Simulation summary

With r2SCAN+rVV10, we obtain for (H3O)HSO4 [P21/c] an electron density of states mass of 0.54 m_e, an effective density of conduction states at 300 K of 9.9e+18 per cm³, a distance to the next conduction band of 2.18 eV, a hole mass of 16 m_e, a hole density of states mass of 16 m_e and an effective density of valence states at 300 K of 1.6e+21 per cm³.

With r2SCAN+U, we obtain for Na2MnO2 [C2/c, no. 15] an electron density of states mass of 0.40 m_e, an effective density of conduction states at 300 K of 6.3e+18 per cm³, a distance to the next conduction band of its spin of 1.16 eV, a hole mass of 25 m_e, a hole density of states mass of 16 m_e and an effective density of valence states at 300 K of 1.7e+21 per cm³.

With r²SCAN, we obtain for La2HfO5 [C2/c] an electron density of states mass of 0.93 m_e, an effective density of conduction states at 300 K of 2.3e+19 per cm³, a distance to the next conduction band of 0.61 eV, a hole mass of 2.7 m_e, a hole density of states mass of 6.5 m_e and an effective density of valence states at 300 K of 4.2e+20 per cm³.

Calculations on TlCeCr2O8 [C2/m] with r2SCAN+U yield an electron density of states mass of 2.2 m_e, an effective density of conduction states at 300 K of 8e+19 per cm³, a distance to the next conduction band of its spin of 0.08 eV, a distance to the conduction bottom of the other spin of 0.02 eV, a hole density of states mass of 29 m_e and an effective density of valence states at 300 K of 4e+21 per cm³.

Calculations on CsPbYBr6 [P312, no. 149] with r2SCAN+rVV10 yield an electron density of states mass of 3.2 m_e, an effective density of conduction states at 300 K of 1.4e+20 per cm³, a distance to the next conduction band of 0.09 eV, a hole mass of 5.3 m_e, a hole density of states mass of 5.6 m_e and an effective density of valence states at 300 K of 3.3e+20 per cm³.

With r2SCAN+U, we obtain for NdCrO3 [Pnma] an electron density of states mass of 3.2 m_e, an effective density of conduction states at 300 K of 1.4e+20 per cm³, a distance to the next conduction band of its spin of 0.00 eV, a hole mass of 4.0 m_e, a hole density of states mass of 7.3 m_e and an effective density of valence states at 300 K of 4.9e+20 per cm³.

Calculations on CsCeSnS4 [P2_1/m, no. 11] with r2SCAN+rVV10 yield an electron density of states mass of 23 m_e, an effective density of conduction states at 300 K of 2.7e+21 per cm³, a distance to the next conduction band of its spin of 0.00 eV, a hole density of states mass of 21 m_e, an effective density of valence states at 300 K of 2.3e+21 per cm³ and a distance to the next valence band of its spin of 0.01 eV.

With r²SCAN, we obtain for Tl2MnAs2S5 [Cmce, no. 64] an electron density of states mass of 1.3 m_e, an effective density of conduction states at 300 K of 3.7e+19 per cm³, a distance to the next conduction band of its spin of 0.00 eV, a hole mass of 1.8 m_e, a hole density of states mass of 2.9 m_e and an effective density of valence states at 300 K of 1.2e+20 per cm³.

Calculations on GdErO2Br2 [P4mm, no. 99] with r2SCAN+rVV10 yield an electron density of states mass of 23 m_e, an effective density of conduction states at 300 K of 2.8e+21 per cm³, a distance to the next conduction band of its spin of 0.00 eV, a hole mass of 1.7 m_e, a hole density of states mass of 1.8 m_e and an effective density of valence states at 300 K of 6.2e+19 per cm³.

With r2SCAN+rVV10, we obtain for Ra2CdO2Cl2 [C2/m] an electron density of states mass of 0.38 m_e, an effective density of conduction states at 300 K of 5.9e+18 per cm³, a distance to the next conduction band of 1.61 eV, a hole mass of 4.7 m_e, a hole density of states mass of 9.8 m_e and an effective density of valence states at 300 K of 7.8e+20 per cm³.

Calculations on MgIn2Se2S2 [R-3m, no. 166] with r2SCAN+rVV10 yield an electron density of states mass of 0.17 m_e, an effective density of conduction states at 300 K of 1.8e+18 per cm³, a distance to the next conduction band of 1.03 eV, a hole mass of 2.7 m_e, a hole density of states mass of 8.1 m_e and an effective density of valence states at 300 K of 5.8e+20 per cm³.

Calculations on MgThN2 [Pnma, no. 62] with r²SCAN yield an electron density of states mass of 0.60 m_e, an effective density of conduction states at 300 K of 1.2e+19 per cm³, a distance to the next conduction band of 0.83 eV, a hole mass of 1.2 m_e, a hole density of states mass of 2.4 m_e and an effective density of valence states at 300 K of 9.1e+19 per cm³.

Calculations on La3CmO4Cl4 [Pmm2, no. 25] with r²SCAN yield an electron density of states mass of 0.92 m_e, an effective density of conduction states at 300 K of 2.2e+19 per cm³, a distance to the next conduction band of its spin of 0.25 eV, a hole mass of 20 m_e, a hole density of states mass of 19 m_e and an effective density of valence states at 300 K of 2.1e+21 per cm³.

With r²SCAN, we obtain for La2CrO6 [C2/c, no. 15] an electron density of states mass of 14 m_e, an effective density of conduction states at 300 K of 1.3e+21 per cm³, a distance to the next conduction band of 0.00 eV, a hole mass of 4.2 m_e, a hole density of states mass of 11 m_e and an effective density of valence states at 300 K of 9.4e+20 per cm³.

With r²SCAN, we obtain for Cs2Sr2NpO6 [C2/m, no. 12] an electron density of states mass of 7.3 m_e, an effective density of conduction states at 300 K of 4.9e+20 per cm³, a distance to the next conduction band of its spin of 0.00 eV, a distance to the conduction bottom of the other spin of 0.12 eV, a hole density of states mass of 28 m_e and an effective density of valence states at 300 K of 3.8e+21 per cm³.

With r2SCAN+rVV10, we obtain for C8H12N2O6 [P21/c] an electron density of states mass of 5.5 m_e, an effective density of conduction states at 300 K of 3.2e+20 per cm³, a distance to the next conduction band of 0.00 eV, a hole mass of 7.9 m_e, a hole density of states mass of 11 m_e and an effective density of valence states at 300 K of 9.7e+20 per cm³.